Calculated properties

[r2SCAN] Zr2MnZn (P4/mmm, #123): hyperbolic spectral bandwidth Δ(ħω) = 0.00 eV, interband ε_2 averaged over 800–2500 nm = 38
[r2SCAN] YPt8 (I4/mmm, #139): hyperbolic spectral bandwidth Δ(ħω) = 0.00 eV, interband ε_2 averaged over 800–2500 nm = 54
[r2SCAN] LaZn2Ga4 (Cmmm): hyperbolic spectral bandwidth Δ(ħω) = 0.00 eV, interband ε_2 averaged over 800–2500 nm = 59
[r2SCAN] Y3Pd2Al4 (C2/m, #12): hyperbolic spectral bandwidth Δ(ħω) = 0.00 eV, interband ε_2 averaged over 800–2500 nm = 45
[r2SCAN] SrPdAu2Ge (Imm2, #44): hyperbolic spectral bandwidth Δ(ħω) = 0.00 eV, interband ε_2 averaged over 800–2500 nm = 25
[r2SCAN] Mg4Pt15Al (P4/mmm): hyperbolic spectral bandwidth Δ(ħω) = 0.00 eV, interband ε_2 averaged over 800–2500 nm = 34
[r2SCAN] Y4AuS2 (Cmcm, #63): hyperbolic spectral bandwidth Δ(ħω) = 0.00 eV, interband ε_2 averaged over 800–2500 nm = 26
[r2SCAN] Y2RuPt (P4/mmm, #123): hyperbolic spectral bandwidth Δ(ħω) = 0.00 eV, interband ε_2 averaged over 800–2500 nm = 47
[r2SCAN] Ti2VNi (P4/mmm, #123): hyperbolic spectral bandwidth Δ(ħω) = 0.00 eV, interband ε_2 averaged over 800–2500 nm = 42
[r2SCAN] Ca4MgAg (P4/mmm, #123): hyperbolic spectral bandwidth Δ(ħω) = 0.00 eV, interband ε_2 averaged over 800–2500 nm = 20
[r2SCAN] Rh3Cu2Sb (P-3m1, #164): hyperbolic spectral bandwidth Δ(ħω) = 0.00 eV, interband ε_2 averaged over 800–2500 nm = 31
[r2SCAN] Y8As3Se5 (R-3m): hyperbolic spectral bandwidth Δ(ħω) = 0.00 eV, interband ε_2 averaged over 800–2500 nm = 6.8
[r2SCAN] LaNiPdSn2 (P4/nmm): hyperbolic spectral bandwidth Δ(ħω) = 0.00 eV, interband ε_2 averaged over 800–2500 nm = 26
[r2SCAN] NbAgAu2 (P4/mmm, #123): hyperbolic spectral bandwidth Δ(ħω) = 0.00 eV, interband ε_2 averaged over 800–2500 nm = 35
[r2SCAN] NiPdSn (P21/m, #11): hyperbolic spectral bandwidth Δ(ħω) = 0.00 eV, interband ε_2 averaged over 800–2500 nm = 40
[r2SCAN] Sr4PdIn3 (Pmm2, #25): hyperbolic spectral bandwidth Δ(ħω) = 0.00 eV, interband ε_2 averaged over 800–2500 nm = 24